First-principles data

KLiSrH4 (I4mm) was studied in DFT (r2SCAN), where its mean atomic volume equals 15 Å³ per atom.